## polar orthorhombic (Pca2_1) HfO$_{2}$, La on 6.25% of cation sites, Y on 6.25% of cation sites, compensating O vacancies on 3.12% of O sites, fully relaxed at zero stress, one Hf$_{28}$La$_{2}$Y$_{2}$O$_{62}$ special quasirandom structure, uniform switching path that exchanges the polar and spacer layers
DFT (PBEsol) results
remark: not checked against measurements
polarization reversal barrier: 65.1 meV per formula unit
ΔE between final and initial polarization states, E$_{final}$ − E$_{initial}$, with dopants kept on their original sites: 52.5 meV per formula unit
P$_{sp}$ (half the switching charge along c): 42.4 μC/cm2

## HfO$_{2}$ (polar orthorhombic Pca2₁) doped with Mg on 3.12% of the cation sublattice and charge-balanced by vacancies on 1.56% of O sites, (111)-oriented film at +2% epitaxial strain, biaxial, one Hf$_{31}$MgO$_{63}$ special quasirandom structure, uniform switching in which polar layers become spacers and vice versa
DFT (PBEsol) results
remark: not checked against measurements; another path to the same state is lower
polarization reversal barrier: 62.0 meV per formula unit

## polar orthorhombic (Pca21) HfO2, stress-free, uniform polarization reversal with oxygen crossing the cation planes, through Pbcm
RPA@r²SCAN on r²SCAN+rVV10 geometries results
remark: not checked against measurements
polarization reversal barrier: 180.2 meV per formula unit

## polar orthorhombic (Pca21) HfO$_{2}$ with Si on 6.25% of the cation sites, (111)-oriented film at -2% epitaxial strain, biaxial, one Hf$_{30}$Si$_{2}$O$_{64}$ special quasirandom structure, uniform switching in which polar layers become spacers and vice versa
DFT (PBEsol) results
remark: not checked against measurements; another path to the same state is lower
polarization reversal barrier: 28.7 meV per formula unit

## polar o-HfO$_{2}$ co-doped with cation-site La (3.12%) and anion-site F (1.56%), no applied stress, one quasirandom Hf$_{31}$LaO$_{63}$F supercell, single-domain homogeneous reversal by way of the T phase (P4_2/nmc)
HSE06 on r²SCAN+rVV10 geometries results
remark: not checked against measurements; the tetragonal structure is distorted
polarization reversal barrier: 78.7 meV per formula unit

## polar orthorhombic (Pca21) ZrO2 with Mo on 12.5% of the cation sites and compensating vacancies on 6.25% of the cation sites, stress-free, one quasi-random Zr26Mo4O64 cell, uniform polarization reversal with the polar and spacer layers swapping roles
HSE06 on r²SCAN+rVV10 geometries results
remark: not checked against measurements; the band's highest image may be no saddle; may be too low, as this method's own top may lie elsewhere
polarization reversal barrier: 13.3 meV per formula unit

## ZrO$_{2}$ (polar orthorhombic Pca2₁) doped with Sc on 18.8% of the cation sublattice and charge-balanced by vacancies on 4.69% of O sites, no applied stress, one quasirandom Zr$_{26}$Sc$_{6}$O$_{61}$ supercell, single-domain homogeneous reversal by way of the T phase (P4_2/nmc)
DFT (PBEsol) results
remark: not checked against measurements; a more distorted form of the stress-free polar phase is lower
polarization reversal barrier: 16.9 meV per formula unit
ΔE between final and initial polarization states, E$_{final}$ − E$_{initial}$, with dopants kept on their original sites: 11.9 meV per formula unit
P$_{sp}$ (half the switching charge along c): 39.5 μC/cm2

## wurtzite AlN alloyed with Zn and Si at 4.17% and 4.17% of the cation sites, respectively, stress-free, one Al$_{44}$Zn$_{2}$Si$_{2}$N$_{48}$ SQS, most favourable unconstrained ferroelectric reversal path identified in a cell of 48 f.u.
HSE06 on r²SCAN+rVV10 geometries results
remark: not checked against measurements
polarization reversal barrier: 89.1 meV per formula unit

## Nd-doped wurtzite AlN with Nd on 25% of cation sites, stress-free, one Al$_{36}$Nd$_{12}$N$_{48}$ SQS, most favourable unconstrained ferroelectric reversal path identified in a cell of 48 f.u.
r2SCAN meta-GGA results
remark: not checked against measurements
polarization reversal barrier: 54.5 meV per formula unit

## Gd-doped wurtzite Al$_{0.67}$Sc$_{0.33}$N with Gd on 8.33% of cation sites, stress-free, one Al$_{28}$Sc$_{16}$Gd$_{4}$N$_{48}$ SQS, most favourable unconstrained ferroelectric reversal path identified in a cell of 48 f.u.
DFT-LDA results
remark: not checked against measurements
polarization reversal barrier: 57.1 meV per formula unit

## polar orthorhombic (Pca21) HfO2 with La on 6.25% of the cation sites and F on 3.12% of the anion sites, stress-free, one quasi-random Hf30La2O62F2 cell, lowest unconstrained path found for polarization reversal in 32 formula units
DFT-LDA results
remark: not checked against measurements
polarization reversal barrier: 51.0 meV per formula unit

## Hf$_{0.5}$Zr$_{0.5}$O$_{2}$ (polar orthorhombic Pca2₁) doped with Y on 6.25% of the cation sublattice and charge-balanced by vacancies on 1.56% of O sites, (001)-oriented film at +2% epitaxial strain, biaxial, one Hf$_{15}$Zr$_{15}$Y$_{2}$O$_{63}$ special quasirandom structure, uniform switching in which polar layers become spacers and vice versa
r²SCAN+rVV10 results
remark: not checked against measurements; the path passes a structure below both polar states; probably an upper bound
polarization reversal barrier: 19.8 meV per formula unit

## Gd-doped wurtzite GaN with Gd on 8.33% of cation sites, (0001) film, -2% biaxial strain, Ga$_{44}$Gd$_{4}$N$_{48}$ SQS cell, homogeneous polarization switching via the h-BN-like structure
DFT (PBEsol) results
remark: not checked against measurements
polarization reversal barrier: 560.4 meV per formula unit
ΔE between final and initial polarization states, E$_{final}$ − E$_{initial}$, with dopants kept on their original sites: 0.3 meV per formula unit

## La-doped wurtzite GaN with La on 16.7% of cation sites, (0001) film, +3% biaxial strain, Ga$_{40}$La$_{8}$N$_{48}$ SQS cell, homogeneous polarization switching via the h-BN-like structure
HSE06 on r²SCAN+rVV10 geometries results
remark: not checked against measurements
polarization reversal barrier: 364.8 meV per formula unit

## polar orthorhombic (Pca21) HfO$_{2}$ with Ga on 12.5% of the cation sites and Nb on 12.5% of the cation sites, stress-free, one Hf$_{24}$Ga$_{4}$Nb$_{4}$O$_{64}$ SQS, most favourable unconstrained ferroelectric reversal path identified in a cell of 32 f.u.
HSE06 on r²SCAN+rVV10 geometries results
remark: not checked against measurements; the saddle is unconfirmed
polarization reversal barrier: 4.0 meV per formula unit

## polar orthorhombic (Pca21) HfO$_{2}$ with Ti on 6.25% of the cation sites, (111) film, equibiaxial strain -1%, one SQS realization (Hf$_{30}$Ti$_{2}$O$_{64}$), lowest unconstrained path found for polarization switching in 32 f.u.
HSE06 on r²SCAN+rVV10 geometries results
remark: not checked against measurements
polarization reversal barrier: 36.7 meV per formula unit